DFT results

NaMgAs [P4/nmm, #129] by r2SCAN shifted to the HSE06 gap → refractive index at 589 nm (across c) 3.08, refractive index at 589 nm (along c) 3.02
K2SnTe3O12 [R-3m, #166] by r2SCAN shifted to the HSE06 gap → refractive index at 589 nm (across c) 1.82, refractive index at 589 nm (along c) 1.85
PbMnSn2Cl8 [P-1, #2] by r2SCAN+U+rVV10 shifted to the HSE06 gap → refractive index at 589 nm (at 19° from a) 2.11, refractive index at 589 nm (at 8° from b) 2.15, refractive index at 589 nm (at 15° from c) 2.17
Li4SnSb2 [R-3m, #166] by r2SCAN shifted to the HSE06 gap → refractive index at 589 nm (across c) 5.00, refractive index at 589 nm (along c) 5.31
PbPdCl4 [I-4m2, #119] by r2SCAN+rVV10 shifted to the HSE06 gap → refractive index at 589 nm (across c) 2.21, refractive index at 589 nm (along c) 1.97
CsK2TaTe4 [I-42m, #121] by r2SCAN+rVV10 shifted to the HSE06 gap → refractive index at 589 nm (across c) 2.84, refractive index at 589 nm (along c) 2.83
KCOF3 (potassium trifluoromethanolate) [P21/c, #14] by r2SCAN shifted to the HSE06 gap → refractive index at 589 nm (nearly perpendicular to the ab plane) 1.41, refractive index at 589 nm (along b) 1.42, refractive index at 589 nm (at 5° from a) 1.44
ScAlO3 (scandium orthoaluminate) [P21/m, #11] by r2SCAN shifted to the HSE06 gap → refractive index at 589 nm (at 28° from a) 1.76, refractive index at 589 nm (at 10° from c) 1.79, refractive index at 589 nm (along b) 1.83
Ca2CuZn2P3 [P63/mmc, #194] by r2SCAN shifted to the HSE06 gap → refractive index at 589 nm (across c) 3.63, refractive index at 589 nm (along c) 3.45
Tl2PaNp2Se6 [C2/m, #12] by r2SCAN+rVV10 shifted to the HSE06 gap → refractive index at 589 nm (perpendicular to the ab plane) 2.57, refractive index at 589 nm (along a) 3.32, refractive index at 589 nm (along b) 3.36
Rb3Ge2Br7 [P21/c, #14] by r2SCAN+rVV10 shifted to the HSE06 gap → refractive index at 589 nm (at 7° from a) 1.99, refractive index at 589 nm (nearly perpendicular to the ab plane) 2.03, refractive index at 589 nm (along b) 2.08
Ba2Cu5F14 [C2/c] by r2SCAN shifted to the HSE06 gap → refractive index at 589 nm (perpendicular to the ab plane) 1.54, refractive index at 589 nm (along b) 1.58, refractive index at 589 nm (along a) 1.60